Crystal & Case & Functional & Remark & Result \\
\hline
the reaction Ru(Cp)* → Ru(cyclo[CCHCHCHCH])* + H* on Ru(0001) precovered with 3.9 N per nm² & 1.02 nm² cell & rev-vdW-DF2 & this method missed its lab check on clean surfaces' barriers; the layer rearranges into a higher form than its reference, and a lower one may exist; the search may have missed a lower arrangement of the layer & activation energy (E_a) relative to the adsorbed reactant state 1.16 eV; reverse activation barrier from the separately adsorbed products 0.46 eV \\
a-InGaZnO4 cooled at a rate of 270 × 10¹² K/s & O atom (bonded to 1 In, 2 Ga and 1 Zn; 3.69 Å from the defect) at interstitial H (charge -1; as H on metal; nearest metals Ga at 1.6 Å, Ga at 2.0 Å, In at 2.6 Å, Zn at 3.5 Å and Zn at 3.5 Å) & HSE06 on r²SCAN geometries & such values missed their lab check; a learned potential made the glass; usually not the lowest form at this charge & electric quadrupole coupling constant C_Q of the O-17 nucleus -3.18 MHz \\
α-cristobalite SiO2(101) with 4.9 single silanols per nm² & Hf atom (in a molecule with no bond to the surface; bonded to 4 N) of intact adsorbed Hf(NEtMe)4, coverage 0.61 per nm² & r²SCAN on r²SCAN+rVV10 geometries & at best metastable, as a reacted form is lower & Bader atomic charge q(Hf) in the electronic ground state 2.31 e; Bader charge on core-ionised Hf, counting the hole's positive charge 2.30 e; ΔN_Bader of the adsorbate (core-hole state minus ground state, overestimates charge transfer) 0.06 \\
clean Si(001)-2×1, strained by +3.0% in its plane & reaction AsH3(g) → AsH2* + H* (dissociative adsorption) at the two atoms of one dimer (bare Si and bare Si), 2.51 nm² cell & rev-vdW-DF2//r²SCAN+rVV10 & r2SCAN+rVV10 missed its lab check on barriers & activation barrier from the adsorbed state 0.50 eV; apparent barrier referenced to separated reactants -0.35 eV; ΔE‡_rev 2.00 eV \\